First-principles data

HSE03 gives bismuth trisulfide (Bi2S3) (space group Pnma, #62) (in the Bi2Se3 lattice) a calculated electronic band gap of 1.8 eV. Experiment gives unstrained Bi2S3 (phase not stated) a band gap of 1.3 eV (direct, approximate).
vdW-DF-cx predicts that ordered Mg0.5Zn0.5Te (space group R3m, #160) (uniaxial [11-20] strain of -0.5%) has an elastic strain energy of 0.128 meV/atom and a uniaxial normal stress (compression negative) of -0.255 GPa.
HSE06@PBE gives lanthanum orthotantalate (LaTaO4) (space group I-4m2, #119) (under uniaxial strain of +1% in the [110] direction, other dimensions fixed) a calculated electronic band gap of 4.1 eV.
vdW-DF-cx predicts that rock-salt PbTe (space group Fm-3m) has a calculated minimum vertical band gap of 0.819 eV. Measurements on it find a smallest direct gap of 0.32 eV (rocksalt, 300 K).
DFT (PBE) predicts that ordered W0.5Mo0.5O2 (space group P-421m, #113) has a DOS within ~0.4 eV of EF of 0.266 states/eV per atom.
DFT (PBEsol) predicts that Co1 Cu1 Fe2 (space group Cmmm, #65) has an avg. Fermi velocity vF of 3.163 10⁵ m/s, a spin polarization near the Fermi level of -46.55 % and a max. atomic spin moment ms of 2.545 Bohr magnetons.
optB88-vdW predicts that F8 K1 Mg2 Sc1 (space group Cm, #8) has a calculated electronic band gap of 5.1 eV.
hybrid DFT (HSE06) gives Al2 Ce1 O6 Pb1 (space group R32, #155) a calculated minimum vertical band gap of 1.212 eV.